gas-phase reaction V(N(CH$_{3}$)$_{2}$)4 + OH → V(CH$_{3}$NCH$_{2}$)(N(CH$_{3}$)$_{2}$)3 + H$_{2}$O by ωB97X-D3(BJ) -> r(O–H) for the bond formed in the second product 0.96 angstrom, Mayer bond order of the second product's new oxygen–hydrogen bond 1.00, O Hirshfeld charge (product 2) -0.33 e